{"formula": "monoclinic Ba1 Be1 O4 Sn1", "sg": "Cm", "xc": "PBEsol", "formation energy from the elements [eV/atom]": -2.28}